DFT results

Hf3TiC4 (space group Pm-3m, #221)
functional: Eliashberg theory (on r²SCAN's linear response, with PBEsol's spin-orbit correction)
Sommerfeld coefficient γ (r2SCAN, SOC-corrected where applicable): 3.03 mJ/(mol K²)
r2SCAN superconducting critical temperature from the anisotropic Eliashberg equations with any spin–orbit coupling (SOC) correction applied: 0.0 K
λ: 0.23
r2SCAN superconducting transition temperature from isotropic Eliashberg theory including any spin-orbit correction: 0.0 K
λ × mean-squared phonon energy from r2SCAN (SOC correction included, if any): 527 meV²
logarithmic average phonon frequency ω_log: 36.0 meV

LiSrMgSiN3 (space group C2/m, #12)
functional: Boltzmann equation in r²SCAN
coherence fraction κC/(κP + κC) at room temperature from r2SCAN BTE calculations: 5.98 %
max/min LTC anisotropy at room temperature (DFT-r2SCAN + BTE): 1.33
smallest eigenvalue of the κL tensor at room temperature (r2SCAN-BTE): 6.26 W/mK
mean phonon Γ/ω (r2SCAN, 300 K): 1.6 %
κl,avg at room temperature (r²SCAN): 7.2 W/mK

CaTiTeO6 (space group P312, #149)
functional: r²SCAN
mass per unit volume: 4.48 g/cm3
energy relative to competing phases: -26 meV atom⁻¹
atomisation energy per atom: 5.34 eV per atom

Zn5Se4S (space group R3m, #160)
functional: r²SCAN's bands fitted to HSE06's (with spin-orbit coupling)
HSE06 band gap of the underlying bands, including spin–orbit coupling: 2.42 eV

YTaCo4B4 (space group P4/mmm)
functional: Eliashberg theory (on r²SCAN's linear response, with PBEsol's spin-orbit correction)
twice the first moment of the Eliashberg function α²F(ω): 452 meV²
ω_log (r2SCAN, with any SOC correction): 23.2 meV

orthorhombic CaSnO3
functional: HSE
formation energy: -2.30 eV per atom

wurtz-kesterite Ag2ZnSiS4
functional: G₀W₀@r²SCAN, with spin-orbit coupling where it matters, at 300 K
m*_DOS (electrons, G0W0): 0.21 m_e

rock-salt BaSe (space group Fm-3m)
functional: time-dependent r²SCAN
energy of the dominant peak in the electron energy-loss spectrum from time-dependent DFT: 23.9 eV

NiCu3(010) slab (space group Cmmm, #65)
functional: r²SCAN
work function φ: 4.88 eV

Ti2Pd2Au (space group Cmcm, #63)
functional: r²SCAN, quasi-harmonic to first order
r²SCAN orientation-averaged coefficient of linear thermal expansion at room temperature: 11.7 ppm/K
r²SCAN mean coefficient of linear thermal expansion (CLTE) between 300 and 1000 K: 12.1 ppm/K
r2SCAN-calculated mean Grüneisen constant at room temperature: 2.28
isochoric temperature derivative of pressure at room temperature from r2SCAN: 5.75 MPa/K

Ta4Ni2N (space group Fd-3m, #227)
functional: r²SCAN
magnetic moment: 0.00 μB/atom

Ca3Ac2Ge4 (space group P21/c, #14)
functional: r²SCAN
formation energy: -0.87 eV per atom